Computed values

Within r2SCAN-D4//ωB97X-D3(BJ), dissociative electron ionisation of an isolated H2CN molecule giving neutral HCN, H⁺ and 2 outgoing electrons (parent molecule: methaniminyl radical) (remark: not checked against measurements) is found to have a thermochemical threshold at 0 K of 14.99 eV.
a free-standing (111) film of 5 cation layers cut from polar orthorhombic (Pca21) HfO2 (polar axis c, with 2 × (O replaced by 2 F) on each face per 45 Å² cell) was studied in one-shot HSE06 on r2SCAN+rVV10 orbitals and geometries (remark: not checked against measurements), where its energy of the parent bulk crystal relative to the bulk monoclinic (P21/c) phase equals 71.9 meV per cation.